LDA predicts that ZrTa2Ru [P4mm] has an atomic volume of 16.9 Å³/atom.

r2SCAN gives WMoRuNi [P-1] an a-axis length of 3.801 Å, a b lattice parameter of 3.803 Å, a c of 3.818 Å, a theoretical density of 13.22 g cm⁻³, an average nearest-neighbor distance of 2.688 Å and an avg. distance from Mo to its 12 NNs of 2.692 Å.